tetragonal K₂BrClF₂ in I4mm; GGA-PBEsol; volume per atom 23 A^3/atom